r2SCAN meta-GGA predicts that Zr9TiIn2 [P4/mmm] has a mean Bader basin volume (Zr) of 21.2 Å³, a mean Bader basin volume (Ti) of 17.8 Å³ and a mean Bader basin volume (In) of 28.9 Å³.
r2SCAN meta-GGA predicts that Bi2O3 [P21/c] has a mean Bader basin volume (Bi) of 20.7 Å³ and a mean Bader basin volume (O) of 14.3 Å³.
r2SCAN meta-GGA predicts that O3 Sb1 Sm3 [No. 12] has a mean Bader basin volume (Sm) of 17.5 Å³, a mean Bader basin volume (Sb) of 41.1 Å³ and a mean Bader basin volume (O) of 15.4 Å³.
r2SCAN meta-GGA predicts that Ga2 La3 Zn1 [No. 123] has a mean Bader basin volume (La) of 25.1 Å³, a mean Bader basin volume (Zn) of 27.0 Å³ and a mean Bader basin volume (Ga) of 29.2 Å³.